crystal & symmetry & system & theory & barrier for electrons from rutile TiO2 by HSE06 [eV] & barrier for holes from rutile TiO2 by HSE06 [eV] & limiting barrier from rutile TiO2 by HSE06 [eV] \\
\hline
hexagonal GeMoNb$_2$S$_6$ & P6$_3$22 & (0001) slab, against: TiO2 & band alignment (HSE06, as a correction to r2SCAN) & 1.35 & -3.69 & -3.69 \\
orthorhombic GeMo$_2$Nb$_2$S$_8$ & Cmce & (001) slab, against: TiO2 & band alignment (HSE06, as a correction to r2SCAN) & 1.05 & -3.32 & -3.32 \\
monoclinic C$_{20}$GeSi$_{19}$ & Pm & (010) slab, against: TiO2 & band alignment (HSE06, as a correction to r2SCAN+rVV10) & 1.83 & -2.15 & -2.15 \\
monoclinic AlO$_4$W & C2/m & (110) slab, against: TiO2 & band alignment (HSE06, as a correction to r2SCAN+rVV10) & 0.76 & -1.79 & -1.79 \\